{"formula": "second intermediate in the aqueous cleavage of the Si-O bond of Si(OSiH3)(OH)F-OSiH3 (a cluster model of SiO2) by two HF", "case": "3 further explicit waters, etchant at 1 mol/L, its parts already together, associative path; at this point: adduct", "xc": "B3LYP-D4/C-PCM", "Si–O distance to the leaving group [Å]": 1.866}
{"formula": "the third transition state in the aqueous cleavage of the Si-O bond of Si(OH)F2-OH by HF with H3PO4", "case": "3 further explicit waters, etchant at 1 mol/L, its parts already together, associative path; at this point: Si-O breaks", "xc": "B3LYP-D4/C-PCM", "remark": "a structure keeps a stray imaginary mode", "Si–O distance to the leaving group [Å]": 2.196, "modulus of the imaginary frequency ωi [cm⁻¹]": 140}
{"formula": "the second intermediate in the aqueous cleavage of the Si-O bond of Si(OSiH3)F2-OSiH3 (a cluster model of SiO2) by F⁻", "case": "1 further explicit water, etchant at 1 mol/L, associative path; at this point: adduct", "xc": "B3LYP-D4/C-PCM", "Si–O distance to the leaving group [Å]": 1.720}
{"formula": "the first transition state in the aqueous cleavage of the Si-O bond of Si(OH)3-OB(OH)3⁻ (a cluster model of borosilicate glass) by H2PO4⁻", "case": "3 further explicit waters, etchant at 1 mol/L, associative path; at this point: Si-O forms and H transfer", "xc": "B3LYP-D4/C-PCM", "remark": "continuum solvation is poor at so high a charge", "Si–O distance to the leaving group [Å]": 1.691, "modulus of the imaginary frequency ωi [cm⁻¹]": 709, "forming Si–O bond distance [Å]": 1.943, "bond angle between the attacking and departing groups [degrees]": 87}